NbOI2-structured monolayer NbOBr2, +4% in-plane biaxial strain, no polar off-centering, same unit cell as the polar structure by HSE06 on r²SCAN+rVV10 geometries (remark: not checked against measurements) -> energy relative to the polar form 468.63 meV per 8-atom cell
an NbOI2-type monolayer of NbOCl2, at +2% strain along the halogen-bridged axis with the other axis held, in a form with the cell's two metals shifted opposite ways, on the polar form's lattice by PBEsol (remark: not checked against measurements) -> energy relative to the polar form 6.69 meV per 8-atom cell
NbOI2-structured NbOI2 in the monolayer limit, in a form with no polar shift, on the polar form's lattice by LDA (remark: not checked against measurements; it has no polar well) -> energy relative to the polar form 0.0 meV per 8-atom cell